Simulation summary

At the HSE12s level, the (11-20) surface plane of CuAg5 (space group P-3m1, No. 164) (film thickness 8.5 Å) (remark: doubtful) shows a density of states within about 0.2 eV of the Fermi level of 0.176 states/eV per atom. At the HSE06 level, Ni4MgSb (space group F-43m, No. 216) shows a density of states within about 0.4 eV of the Fermi level of 0.512 states/eV per atom.